First-principles data

- bare wurtzite ZnO(10-10), ordered monolayer of the alcohol C10H5F17O (R-OH → RO* + H*, R = 1H,1H,2H,2H-perfluorodecyl, H* on a surface anion), 2.98 molecules per nm², 1 per cell: BEEF-vdW on rev-vdW-DF2 geometries (remark: not checked against measurements; protons moved, so the layer isn't quite the equation's product) SAM formation energy per molecule vs the unfunctionalized surface and gas-phase precursor (negative if exothermic) -1.96 eV
- Cl grain-boundary diffusion in the (11-21)[1-100] symmetric tilt GB of HCP Ru: RPBE (remark: the same calculation in r2SCAN missed its lab check) Q ∥ [1-100] (incl. any defect formation) 2.75 eV, Q ∥ [11-2-6] (incl. any defect formation) 2.89 eV, minimum activation energy over directions, referenced to bulk diffusion -1.07 eV, activation energy of the triple product sδD_gb minus that of bulk diffusion (easiest direction) -2.08 eV
- (101)-oriented alpha-cristobalite SiO2 with a silanol number of 4.9 OH/nm2 (all single silanols), reaction Mg-O-H* + InMe3 → Mg-O-InMe2* + CH4 (next cycle's ligand exchange; following O-H* + MgCp2 → O-Mg(C5H5)* + CpH and then O-Mg(C5H5)* + H2O → O-Mg(OH)* + CpH; the grafted Mg is bonded to two O and one OH of the surface), A_cell = 1.63 nm²: HSE06-D3(BJ)//r2SCAN+rVV10 (remark: the reference surface relaxed to a lower form; the starting fragment isn't quite the equation's) E_LUMO of the reacted slab vs. vacuum (any gas-phase product removed) -1.24 eV
- substrate-free HfO2 film 6 cation layers thick, cut parallel to the (-111) plane of the monoclinic P21/c crystal, 2×1 cell, bare, 2 La and 1 V_O per 87 Å² cell with La substituted for Hf, dopants in the outermost cation layer: LDA on r2SCAN+rVV10 geometries (remark: the same calculation in r2SCAN+rVV10 missed its lab check) E_seg vs. slab center (negative favors segregation) -1.867 eV per La
- gas-phase reaction between Al(CH3)2Cl and atomic Br yielding Al(CH2)(CH3)Cl and HBr by abstraction: ωB97X-D3(BJ) entropy of activation at 298 K and 1 bar (doublet pathway, from separated reactants) -113.2 J/(mol K), ΔE_ZPE (doublet TS minus separated reactants) -14.8 kJ mol⁻¹
- ClNa (111) surface (space group Fm-3m), stepped cleavage, slab 16.2 Å thick, in-plane lattice vectors of 7.92 and 7.92 Å at 60° to each other, sodium atom 1.65 Å deeper than the top atom of one face: r²SCAN (remark: may depend on the slab's thickness) Bader charge 0.88 e, minimum Na-Cl distance 2.633 Å
- bare Ag(111), reaction W(CO)6 → W(CO)5* + CO* (dissociative adsorption), 1.15 nm² cell: r2SCAN+rVV10 (remark: this method missed its lab check on barriers) activation barrier from the adsorbed state 0.85 eV, apparent barrier referenced to separated reactants 0.40 eV, reverse barrier 1.01 eV, overall energy barrier (largest rise from any state to a later one) 0.85 eV
- single Ag adatom on clean RuO2(110): transition-state theory on r2SCAN+rVV10 with rev-vdW-DF2's prefactor (remark: this method missed its lab check on barriers; the slab's magnetism may be an artefact) adatom hop rate per path along the easy diffusion direction at 25 °C 1.1e+11 s⁻¹
- reconstructed, unterminated β-Si3N4(0001) slab, one impact of a neutral 5 eV H atom, impinging along the normal, 0.1 Å from the highest Si atom, its line 0.10 Å from an Si 0.6 Å down from the top and 1.66 Å from an N at the top, 0 K slab: r2SCAN molecular dynamics (remark: one trajectory, not a mean) H projectile depth at deepest penetration (from the topmost host atom, positive downward) -0.40 Å, closest-approach distance r_min of the projectile to any nitrogen atom 1.73 Å, closest-approach distance r_min of the projectile to any silicon atom 1.02 Å, maximum recoil energy Er,max of Si slab atoms 0.39 eV, maximum recoil energy Er,max of N slab atoms 0.09 eV
- amorphous In-Ga-Zn oxide (In:Ga:Zn = 4:1:1), H atom (of a hydroxyl; nearest O at 0.988 and 1.83 Å; its O has In at 2.16 Å (which has 6 O), In at 2.23 Å (5 O), In at 2.51 Å (6 O)) at interstitial H (charge +1; as a hydroxyl; nearest metals Ga at 2.6 Å, In at 2.6 Å, In at 2.8 Å, In at 3.0 Å and In at 3.3 Å): LAK on r2SCAN geometries (remark: such values missed their lab check, which had only other elements; a learned potential made the glass; the structure isn't a minimum in HSE06; includes a lasting rearrangement of the glass) electric quadrupole coupling constant C_Q of the ²H nucleus 0.225 MHz, electric-field-gradient (EFG) asymmetry η 0.07
- dissociation of adsorbed SiClI2 into adsorbed SiClI and I on Mo/Si-terminated tetragonal MoSi2(110): harmonic transition-state theory on RPBE//rev-vdW-DF2 (remark: further bonds break past the saddle) log10 of the reverse rate constant in s⁻¹ at 300 °C, per site at unit coverages 11.5
- SiH3N(CH3)2* → SiH2N(CH3)2* + H* on Mo-precovered, Si-terminated Mo3Si(110) (17.7 Mo/nm²), slab cell with a surface area of 1.35 nm²: rev-vdW-DF2 (remark: this method missed its lab check on clean surfaces' barriers; the saddle is mainly another motion than the bond's breaking) ETS relative to the gas-phase reactant -3.15 eV, ΔETS relative to the clean surface (gas-phase reference for both) -1.02 eV
- In-Ga-O in the amorphous phase (In:Ga at. ratio 1:2), Ga atom (bonded to 4 O; 3.88 Å from the defect) at interstitial H (charge -1; as a hydroxyl; nearest metals Ga at 2.4 Å, Ga at 2.6 Å, In at 2.7 Å, Ga at 2.9 Å and In at 2.9 Å): r²SCAN (remark: not checked against measurements; a learned potential made the glass; metals trap two of the electrons, and in HSE06 such forms are almost never as stable as charge +1; includes a lasting rearrangement of the glass; without the cell's charged background, about 0.2 eV higher per unit of positive charge; with the core hole its sign may differ) initial-state Ga 1s core-level binding energy shift relative to the Ga average in the defect-free film -0.14 eV, initial-state chemical shift of the Ga 1s XPS binding energy from the same atom's defect-free value -0.13 eV
- α-phase AlF3(11-20), ligand transfer F* + HI → I* + HF, which hands I to a top Al atom (originally bonded to 5 F), 1.39 nm² slab cell: rev-vdW-DF2//r2SCAN+rVV10 (remark: r2SCAN+rVV10 missed its lab check on barriers; a more strongly bound state lies off this path) effective barrier including desorption, defined as the largest rise from any state to a later state 0.91 eV
- Ge_Ni in a-Ni60Nb40, mean of the per-site values: PBEsol on r2SCAN geometries (remark: not checked against measurements; a learned potential made the glass; only 2 sites gave a value) energy of substitution with Ge and Ni chemical potentials taken from the bulk elements -0.38 eV
- H_i in a-InGaZnO4 (quench rate 3 K/ps), model 6 (168 atoms/cell), Fermi level at EC, reservoir ½H2: HSE (remark: a learned potential made the glass; the activation energy is too high, to judge by measurements) E_f + Em (lowest formation energy, long-range migration barrier), q = +1 0.06 eV
- InAlP2:C (P-4m2, [C] = 6.8×10²⁰ cm⁻³, 6.25% of In sites), ordered alloy, periodic neutral dopants, undoped r2SCAN lattice parameters, site sym. m, w/o SOC: TASK on r2SCAN geometries (remark: not checked against measurements; another form is close in energy, and other methods may prefer it) net magnetic moment per dopant 1 μB, C magnetic moment 0.39 μB, magnetic moment μNN on the neighbors of C 0.02 μB
- the aqueous cleavage of the Si-C bond of Si(OH)3-CH2SiH3 (a cluster model of SiC or SiCO) by water, 6 further explicit waters, in pure water, associative path: ωB97M-V/SMD//B3LYP-D4 (remark: this method missed its lab check) electronic complexation energy (reactant complex minus separated reactants) -56.9 kJ mol⁻¹, electronic energy of TS1 (Si–O bond formation) relative to the isolated reactants -0.9 kJ mol⁻¹, adduct-intermediate electronic energy measured from the reactants at infinite separation -3.6 kJ mol⁻¹, electronic energy at the second saddle point (breaking Si···C bond, 2 transfers of H) with the separated reactants taken as zero 114.9 kJ mol⁻¹, electronic energy of the product complex relative to the isolated reactants -123.5 kJ mol⁻¹
- reaction Hf(MeCp)(CH3)* → Hf(CH3)* + (MeCp)* on Hf/N-terminated HfN(100): rev-vdW-DF2 (remark: this method puts whole depositions too far uphill) energy of reaction with all species adsorbed separately 1.31 eV
- gaseous SiHFCl, name: chlorofluorosilyl radical: binary-encounter-Bethe (BEB) theory on G0W0 levels//ωB97X-D3(BJ) (remark: not checked against measurements) total electron impact ionisation cross-section at 10 eV 0.0440 Å², total electron impact ionisation cross-section at 12 eV 0.230 Å², total electron impact ionisation cross-section at 15 eV 0.925 Å², total electron impact ionisation cross-section at 20 eV 2.57 Å², total electron impact ionisation cross-section at 30 eV 5.06 Å², total electron impact ionisation cross-section at 50 eV 7.12 Å²
- otherwise H-covered GaN(0001)-2×2 with N adatoms, reaction OH* + H* → H2O(g) (recombinative desorption) at an adatom and the nearest rest atom (N-H and Ga-OH), 1.05 nm² cell: r2SCAN+rVV10 (remark: not checked against measurements; other bonds change too) reaction energy ΔEr to the isolated products 3.61 eV, reaction energy ΔE before by-product desorption, products adsorbed 0.00 eV, energy cost of desorbing the gaseous product from the surface 3.61 eV
- β-Ga2O3, H_i-Ca_Ga, most stable geometry for each charge state: HSE (remark: the supercell may bias an open shell's anisotropy; not checked against measurements) dE_f/dε_∥ ((001) biaxial strain, tension positive, charge state +1, EF = E_VBM) -262 meV/%, linear coefficient of E_f(ε) for uniaxial stress in the [100] direction, ε > 0 in tension, charge state +1, εF at the VBM -81 meV/%
- surface Rh(CH2CHCH2)(CO)2 splitting into Rh(CO)2 and CH2CHCH2, all adsorbed, on Al/Rh-terminated RhAl(110) precovered with 7.9 H per nm², slab cell with a surface area of 1.01 nm²: optB88-vdW//rev-vdW-DF2 (remark: the same calculation in rev-vdW-DF2 missed its lab check on clean surfaces' barriers; the surface itself rearranges; the layer rearranges into a higher form than its reference, and a lower one may exist) barrier height from the adsorbed reactant to the transition state 1.72 eV, ETS relative to the gas-phase reactant -0.51 eV, ΔETS relative to the clean surface (gas-phase reference for both) 1.87 eV
- SiO2 on the polar faces of GaN, O atom (bonded to 1 Si at 1.65 Å and 2 Ga at 1.98 to 2.00 Å; 3.0 Å from the defect's centre; 0.6 Å into the amorphous SiO2 from the interface at the Ga face (0001) of GaN) at an N vacancy with added O (charge +1; 1.3 Å into the GaN from the interface at the Ga face (0001) of GaN) in a stack: HSE06 ΔSCF (remark: atoms' shifts narrowly missed their lab check; one small model of the interface) O 1s CLS vs. mean BE inside defect-free a-SiO2 0.10 eV